DFT results

At the DFT (r2SCAN) level, GaIn2Ag2 (C2/m) shows an unscreened intraband plasma energy of 7.32 eV, a minimum unscreened plasma energy over polarizations of 6.99 eV, a lowest plasmon energy ħω_pl of 10.63 eV, a LSPR quality factor −ε′/ε″ (λ = 633 nm) of 1.2, a solar absorptance of an opaque sample of 19 % and a daylight transmittance of a 10 nm film of 17 %.

According to DFT (r2SCAN), IrMg3 (P63cm) has an unscreened intraband plasma energy of 4.51 eV, a LSPR quality factor −ε′/ε″ (λ = 633 nm) of 0.19, a solar absorptance of an opaque sample of 36 %, a daylight transmittance of a 10 nm film of 26 % and a mean interband ε″ (800–2500 nm) of 35.

According to DFT (r2SCAN), CuSrGe (Imm2) has an unscreened intraband plasma energy of 2.99 eV, a minimum unscreened plasma energy over polarizations of 2.57 eV, a lowest plasmon energy ħω_pl of 12.93 eV, a solar absorptance of an opaque sample of 54 %, a daylight transmittance of a 10 nm film of 25 % and a bandwidth of hyperbolic dispersion of 0.00 eV.

At the DFT (r2SCAN) level, V5Sb (Cmmm) shows an unscreened intraband plasma energy of 3.12 eV, a minimum unscreened plasma energy over polarizations of 2.99 eV, a lowest plasmon energy ħω_pl of 19.86 eV, a solar absorptance of an opaque sample of 42 %, a daylight transmittance of a 10 nm film of 19 % and a bandwidth of hyperbolic dispersion of 0.00 eV.

At the r2SCAN+rVV10 level, BaSrRhCu (R3m) shows an unscreened intraband plasma energy of 2.01 eV, a minimum unscreened plasma energy over polarizations of 1.79 eV, a lowest plasmon energy ħω_pl of 8.23 eV, a solar absorptance of an opaque sample of 50 %, a daylight transmittance of a 10 nm film of 35 % and a bandwidth of hyperbolic dispersion of 0.00 eV.

At the DFT (r2SCAN) level, NbMnRuRh (F-43m) shows an unscreened intraband plasma energy of 3.31 eV, a lowest plasmon energy ħω_pl of 10.02 eV, a solar absorptance of an opaque sample of 42 %, a daylight transmittance of a 10 nm film of 12 % and a mean interband ε″ (800–2500 nm) of 39.

According to DFT (r2SCAN), Ag6YSi2 (P4/mmm) has an unscreened intraband plasma energy of 5.21 eV, a minimum unscreened plasma energy over polarizations of 4.98 eV, a lowest plasmon energy ħω_pl of 10.81 eV, a LSPR quality factor −ε′/ε″ (λ = 633 nm) of 0.76, a solar absorptance of an opaque sample of 34 % and a daylight transmittance of a 10 nm film of 38 %.

At the DFT (r2SCAN) level, CaSc5Zn6 (Immm) shows an unscreened intraband plasma energy of 3.69 eV, a minimum unscreened plasma energy over polarizations of 2.75 eV, a lowest plasmon energy ħω_pl of 13.06 eV, a solar absorptance of an opaque sample of 47 %, a daylight transmittance of a 10 nm film of 31 % and a bandwidth of hyperbolic dispersion of 0.00 eV.

According to DFT (r2SCAN), half-Heusler AuMnSb has an unscreened intraband plasma energy of 6.12 eV, a lowest plasmon energy ħω_pl of 13.56 eV, a LSPR quality factor −ε′/ε″ (λ = 633 nm) of 0.18, a solar absorptance of an opaque sample of 37 %, a daylight transmittance of a 10 nm film of 24 % and a mean interband ε″ (800–2500 nm) of 22.

At the DFT (r2SCAN) level, InHo (Pm-3m) shows an unscreened intraband plasma energy of 4.14 eV, a lowest plasmon energy ħω_pl of 12.80 eV, a LSPR quality factor −ε′/ε″ (λ = 633 nm) of 0.17, a solar absorptance of an opaque sample of 39 %, a daylight transmittance of a 10 nm film of 18 % and a mean interband ε″ (800–2500 nm) of 29.

At the r2SCAN+U level, CePu2O4 (Fd-3m) shows an unscreened intraband plasma energy of 1.29 eV, a solar absorptance of an opaque sample of 77 %, a daylight transmittance of a 10 nm film of 69 % and a mean interband ε″ (800–2500 nm) of 7.6.

According to DFT (r2SCAN), PdNi3Y4 (Pm) has an unscreened intraband plasma energy of 3.48 eV, a minimum unscreened plasma energy over polarizations of 2.72 eV, a lowest plasmon energy ħω_pl of 12.80 eV, a LSPR quality factor −ε′/ε″ (λ = 633 nm) of 0.18, a solar absorptance of an opaque sample of 40 % and a daylight transmittance of a 10 nm film of 25 %.

According to DFT (r2SCAN), Sn6Au4Ba (P-6m2) has an unscreened intraband plasma energy of 4.18 eV, a minimum unscreened plasma energy over polarizations of 4.02 eV, a lowest plasmon energy ħω_pl of 12.03 eV, a LSPR quality factor −ε′/ε″ (λ = 633 nm) of 0.56, a solar absorptance of an opaque sample of 26 % and a daylight transmittance of a 10 nm film of 17 %.

At the DFT (r2SCAN) level, GaZnPdNi (F-43m) shows an unscreened intraband plasma energy of 7.37 eV, a lowest plasmon energy ħω_pl of 13.80 eV, a LSPR quality factor −ε′/ε″ (λ = 633 nm) of 0.59, a solar absorptance of an opaque sample of 34 %, a daylight transmittance of a 10 nm film of 42 % and a mean interband ε″ (800–2500 nm) of 6.3.

At the DFT (r2SCAN) level, Ta2Co2Au (P4/mbm) shows an unscreened intraband plasma energy of 3.08 eV, a minimum unscreened plasma energy over polarizations of 2.55 eV, a lowest plasmon energy ħω_pl of 16.41 eV, a solar absorptance of an opaque sample of 46 %, a daylight transmittance of a 10 nm film of 18 % and a bandwidth of hyperbolic dispersion of 0.00 eV.

According to r2SCAN+rVV10, NbTeSe (P3m1) has an unscreened intraband plasma energy of 3.74 eV, a minimum unscreened plasma energy over polarizations of 2.32 eV, a lowest plasmon energy ħω_pl of 19.38 eV, a solar absorptance of an opaque sample of 56 %, a daylight transmittance of a 10 nm film of 52 % and a bandwidth of hyperbolic dispersion of 0.00 eV.

According to DFT (r2SCAN), InAgCuZr (F-43m) has an unscreened intraband plasma energy of 5.00 eV, a lowest plasmon energy ħω_pl of 13.03 eV, an interband transition threshold of 0.46 eV, a solar absorptance of an opaque sample of 51 %, a daylight transmittance of a 10 nm film of 34 % and a mean interband ε″ (800–2500 nm) of 11.

According to DFT (r2SCAN), Ga2Hf (Imma) has an unscreened intraband plasma energy of 3.14 eV, a minimum unscreened plasma energy over polarizations of 2.93 eV, a lowest plasmon energy ħω_pl of 15.51 eV, a solar absorptance of an opaque sample of 43 %, a daylight transmittance of a 10 nm film of 18 % and a bandwidth of hyperbolic dispersion of 0.00 eV.

According to DFT (r2SCAN), ZnAuMgSc (F-43m) has an unscreened intraband plasma energy of 5.48 eV, a lowest plasmon energy ħω_pl of 12.60 eV, a LSPR quality factor −ε′/ε″ (λ = 633 nm) of 0.62, a solar absorptance of an opaque sample of 37 %, a daylight transmittance of a 10 nm film of 48 % and a mean interband ε″ (800–2500 nm) of 38.

At the DFT (r2SCAN) level, Au5Sn2Ge2 (C2/m) shows an unscreened intraband plasma energy of 4.75 eV, a minimum unscreened plasma energy over polarizations of 3.87 eV, a lowest plasmon energy ħω_pl of 11.76 eV, a LSPR quality factor −ε′/ε″ (λ = 633 nm) of 0.39, a solar absorptance of an opaque sample of 32 % and a daylight transmittance of a 10 nm film of 18 %.

At the DFT (r2SCAN) level, AlZn2La (Cmcm) shows an unscreened intraband plasma energy of 3.07 eV, a minimum unscreened plasma energy over polarizations of 2.78 eV, a lowest plasmon energy ħω_pl of 12.81 eV, a LSPR quality factor −ε′/ε″ (λ = 633 nm) of 0.07, a solar absorptance of an opaque sample of 38 % and a daylight transmittance of a 10 nm film of 15 %.

According to DFT (r2SCAN), Y5SiS5 (C2/m) has an unscreened intraband plasma energy of 2.95 eV, a minimum unscreened plasma energy over polarizations of 2.58 eV, a lowest plasmon energy ħω_pl of 1.12 eV, a transparency window width above the plasmon energy of 0.20 eV, a solar absorptance of an opaque sample of 71 % and a daylight transmittance of a 10 nm film of 63 %.

According to DFT (r2SCAN), Ru7Y4Ge6 (Im-3m) has an unscreened intraband plasma energy of 2.39 eV, a lowest plasmon energy ħω_pl of 17.72 eV, a solar absorptance of an opaque sample of 45 %, a daylight transmittance of a 10 nm film of 22 % and a mean interband ε″ (800–2500 nm) of 32.

At the DFT (r2SCAN) level, GaZnHfSc (F-43m) shows an unscreened intraband plasma energy of 3.02 eV, a lowest plasmon energy ħω_pl of 14.76 eV, a LSPR quality factor −ε′/ε″ (λ = 633 nm) of 0.08, a solar absorptance of an opaque sample of 43 %, a daylight transmittance of a 10 nm film of 22 % and a mean interband ε″ (800–2500 nm) of 33.

According to DFT (r2SCAN), Ga6NiBa (P4/mmm) has an unscreened intraband plasma energy of 5.06 eV, a minimum unscreened plasma energy over polarizations of 3.35 eV, a lowest plasmon energy ħω_pl of 12.77 eV, a LSPR quality factor −ε′/ε″ (λ = 633 nm) of 0.03, a solar absorptance of an opaque sample of 38 % and a daylight transmittance of a 10 nm film of 24 %.

At the DFT (r2SCAN) level, GaIn3Ca (C2/m) shows an unscreened intraband plasma energy of 5.11 eV, a minimum unscreened plasma energy over polarizations of 3.49 eV, a lowest plasmon energy ħω_pl of 11.55 eV, a LSPR quality factor −ε′/ε″ (λ = 633 nm) of 0.75, a solar absorptance of an opaque sample of 25 % and a daylight transmittance of a 10 nm film of 16 %.

At the DFT (r2SCAN) level, Rh2CaGe2 (P4/nmm) shows an unscreened intraband plasma energy of 4.04 eV, a minimum unscreened plasma energy over polarizations of 2.35 eV, a lowest plasmon energy ħω_pl of 14.98 eV, a LSPR quality factor −ε′/ε″ (λ = 633 nm) of 0.76, a solar absorptance of an opaque sample of 37 % and a daylight transmittance of a 10 nm film of 37 %.

According to DFT (r2SCAN), Rh2GeBi (Pmc21) has an unscreened intraband plasma energy of 3.37 eV, a minimum unscreened plasma energy over polarizations of 2.45 eV, a lowest plasmon energy ħω_pl of 18.46 eV, a solar absorptance of an opaque sample of 46 %, a daylight transmittance of a 10 nm film of 21 % and a bandwidth of hyperbolic dispersion of 0.00 eV.

At the DFT (r2SCAN) level, ZnV (Cmme) shows an unscreened intraband plasma energy of 4.77 eV, a minimum unscreened plasma energy over polarizations of 3.69 eV, a lowest plasmon energy ħω_pl of 15.52 eV, a solar absorptance of an opaque sample of 40 %, a daylight transmittance of a 10 nm film of 16 % and a bandwidth of hyperbolic dispersion of 0.00 eV.

According to DFT (r2SCAN), AuIrBa2Ge (P4/nmm) has an unscreened intraband plasma energy of 1.87 eV, a minimum unscreened plasma energy over polarizations of 1.74 eV, a lowest plasmon energy ħω_pl of 10.41 eV, a solar absorptance of an opaque sample of 54 %, a daylight transmittance of a 10 nm film of 44 % and a bandwidth of hyperbolic dispersion of 0.00 eV.

According to DFT (r2SCAN), MgPd8Zn2 (C2/m) has an unscreened intraband plasma energy of 3.81 eV, a minimum unscreened plasma energy over polarizations of 3.31 eV, a LSPR quality factor −ε′/ε″ (λ = 633 nm) of 0.42, a solar absorptance of an opaque sample of 36 %, a daylight transmittance of a 10 nm film of 24 % and a bandwidth of hyperbolic dispersion of 0.00 eV.

At the DFT (r2SCAN) level, Al15GaCu4La5 (I4mm) shows an unscreened intraband plasma energy of 3.16 eV, a minimum unscreened plasma energy over polarizations of 1.84 eV, a lowest plasmon energy ħω_pl of 13.56 eV, a LSPR quality factor −ε′/ε″ (λ = 633 nm) of 0.12, a solar absorptance of an opaque sample of 38 % and a daylight transmittance of a 10 nm film of 19 %.